Formula  Space group  Case  lab value  Functional  Remark  Calculated band gap [eV]
ScB$_2$N$_3$  C2/m  -  -  r2SCAN+rVV10  doubtful: the cells may differ in a second way, such as a distortion that only some of them made, so their differences needn't come from the stated change  1.81
BaCaIr2O6  P4/mmm  at 3 GPa  -  r2SCAN  -  0.00
CaMgF$_4$  Cmmm  -  -  GW (G₀W₀@PBE)  -  10.53
InGaSe2  -  sheet  -  HSE06  -  2.26
InHF$_2$  P4/mmm  (001) biaxial strain, ε = +3%  -  HSE06@PBE  -  2.09
cubic strontium titanium trioxide  Pm$\bar{3}$m  (001) biaxial strain, ε = +0.8%  unstrained SrTiO3 (Pm-3m): band gap 3.2 eV (bulk)  PBE0  -  4.03
AlB$_3$N$_4$  Amm2  at 2 GPa  -  LDA  -  2.16
KInTe2  I4/mcm  +1.5% biaxial strain in the (110) plane  -  GLLB-SC  -  1.93
thortveitite-type indium pyrosilicate  -  -  -  GW (G₀W₀@PBE)  -  5.00
Ga$_2$AlNP$_2$  Imm2  -  -  r2SCAN+rVV10  -  0.73
BaCl2  P-62m  -0.5% uniaxial strain along [11-20]  -  LDA  -  4.25
wurtzite MgO  P63mc  -2.4% uniaxial strain along [1-100]  unstrained MgO (rocksalt, Fm-3m): band gap 7.5 eV (approximate value)  PBE0@PBE  -  5.91
hafnium zirconate  P4/nbm  lattice parameters set to HfTiO$_4$ values  -  HSE06  -  5.36
Sn$_3$Ge$_3$Si$_6$N$_{16}$  P1  (010) biaxial strain, ε = -2.25%  -  revTPSS  -  2.81
NiCu$_2$Al$_3$  Fmm2  -  -  vdW-DF-C09  -  0.00
Ni$_3$CuIn$_2$  P$\bar{6}$m2  at 12 GPa  -  PBE  -  0.00